DFT results

DFT-PBE predicts that Al$_3$ZnNi$_3$Fe (P4mm, no. 99) has a DOS within ~0.2 eV of E$_F$ of 0.593 states/eV per atom, a G$_{Hill}$ of 76.75 GPa, a VRH Young's modulus of 198.8 GPa, an elastic stiffness constant C$_{11}$ of 214.2 GPa, an elastic stiffness constant C$_{12}$ of 136.9 GPa and an elastic stiffness constant C$_{13}$ of 133.7 GPa.

BLYP predicts that BaSi (Cmcm, no. 63) has a DOS within ~0.2 eV of E$_F$ of 0.292 states/eV per atom.

WC predicts that Zr$_2$Cu (0 0 1) (I4/mmm, no. 139) (22.1 Å film) has a DOS within ~0.2 eV of E$_F$ of 1.125 states/eV per atom.

DFT-PBEsol gives NiPdSi$_4$ (11$\bar{2}$0) (R$\bar{3}$m, no. 166) (3.9 Å film) a DOS within ~0.2 eV of E$_F$ of 0.370 states/eV per atom.

revPBE+D3(BJ) predicts that the (0001) surface of Mg3Cd (P63/mmc) (12.7 Å film) has a DOS within ~0.2 eV of E$_F$ of 0.391 states/eV per atom.

rev-vdW-DF2 gives α-MoB$_2$ (11$\bar{2}$0) (7.6 Å film) a DOS within ~0.2 eV of E$_F$ of 0.646 states/eV per atom.

DFT-r2SCAN predicts that the (100) surface of Ru2Cu3Al5 (C2/m) (6.1 Å film) has a DOS within ~0.2 eV of E$_F$ of 0.449 states/eV per atom.

DFT-PBEsol gives TiZrSiGe (0 0 1) (P2$_1$/m, no. 11) (13.6 Å film) a DOS within ~0.2 eV of E$_F$ of 0.700 states/eV per atom.

DFT-r2SCAN gives Ru$_2$NbTa (1 1 0) (P4/mmm, no. 123) (6.4 Å film) a DOS within ~0.2 eV of E$_F$ of 0.729 states/eV per atom.

DFT (LDA) gives Si$_4$C (1 0 0) (I$\bar{4}$m2, no. 119) (5.3 Å film) a DOS within ~0.2 eV of E$_F$ of 0.438 states/eV per atom.

DFT-PBE gives AgTi$_2$ (I4/mmm, no. 139) a DOS within ~0.2 eV of E$_F$ of 0.725 states/eV per atom and an average Fermi velocity of 3.279 10⁵ m/s.

DFT-PBE predicts that VTiC$_2$ (11$\bar{2}$0) (R$\bar{3}$m, no. 166) (9.0 Å film) has a DOS within ~0.2 eV of E$_F$ of 0.470 states/eV per atom.

DFT (LDA) predicts that a sheet of TiSnS4 (P2/m) (2 layers) (remark: doubtful) has a DOS within ~0.2 eV of E$_F$ of 0.169 states/eV per atom.

DFT-r2SCAN predicts that a (001)-oriented film of MoW (about 10 Å thick ({211} on the underlying cubic axes)) has a DOS within ~0.2 eV of E$_F$ of 0.624 states/eV per atom.

vdW-DF predicts that a (111)-oriented film of Ir (about 11 Å thick, with Pd for the outermost Ir) has a DOS within ~0.2 eV of E$_F$ of 1.140 states/eV per atom.

DFT-PBEsol predicts that a (001) film of W (about 14 Å thick, with Ti for the outermost W) has a DOS within ~0.2 eV of E$_F$ of 0.817 states/eV per atom.